Calculated properties

Task: estimate the HSE03 result for the (010) facet of Ge9C (space group Cm, no. 8) (7.7 Å thick film).
Answer: electron affinity χ 4.48 eV

Task: estimate the r2SCAN result for the (100) facet of Cd5SeTe4 (space group I-4m2, no. 119) (6.8 Å thick film).
Answer: electron affinity χ 3.83 eV

Q: What does HISS give for the (11-20) facet of ZnTe (zinc telluride) (space group P6_422, no. 181) (5.0 Å thick film)?
A: The electron affinity χ is 3.49 eV.
Measurements on ZnTe (F-43m) find an electron affinity of 3.5 eV (approximate value).

Q: What does LDA give for Cl(Br) in a sheet of ZrS2Br2 (doped with 25% chlorine) (remark: doubtful: the result may have an error that comes from the set-up or the analysis)?
A: The electron affinity χ is 4.90 eV.

Task: estimate the LDA result for a neutral Si vacancy (next to 4 Si) in a sheet of Si2Se (24-atom cell) (remark: doubtful).
Answer: electron affinity χ 4.51 eV

Task: estimate the HISS+SOC result for the (010) surface of MgCdZnTe3 (space group Cm) (6.7 Å film).
Answer: electron affinity χ 3.25 eV

Task: estimate the HISS result for a two-dimensional (2D) nanosheet of CaS2O6.
Answer: electron affinity χ 1.67 eV

Task: estimate the r2SCAN result for the (100) facet of HgGeSe (space group P2_1/m, no. 11) (15.7 Å thick film) (remark: doubtful: this method may have relaxed the cell to another structure than the given one).
Answer: electron affinity χ 4.24 eV

Task: estimate the PBEsol result for the (10-10) facet of NiGaF6 (space group R-3, no. 148) (7.1 Å thick film).
Answer: electron affinity χ 8.48 eV

Q: What does LDA+U give for the (100) facet of YBiV2O8 (space group I-4m2, no. 119) (3.6 Å thick film)?
A: The electron affinity χ is 3.83 eV.

Q: What does r²SCAN+rVV10 give for the (100) surface of SrNi2ZnF8 (space group Cmmm) (10.2 Å film)?
A: The electron affinity χ is 5.42 eV.

Q: What does rVV10 give for a two-dimensional (2D) nanosheet of Bi2STeI2 (space group Pm, no. 6) (2-layer stack) (remark: doubtful)?
A: The electron affinity χ is 5.26 eV.